Computed values

1. Al₄NiY [P2₁/m], neutral vacant Ni site, 24-atom simulation cell: r2SCAN average outward displacement of the defect's nearest neighbors -0.055 angstrom, largest atomic shift in the host crystal 0.296 angstrom
2. Rh₂CrTe₄ [C2/m], (110) slab, slab thickness = 11.3 Å: PBEsol+DMFT computed energy gap 0.0 eV